Computed values

r²SCAN+U run on MnV₂O₇ (P2₁/m) finished: computed band gap = 1.3 eV
r2SCAN run on Mg₂Ni₃P (R3̄m) finished: εd of occupied Ni states = -2.27 eV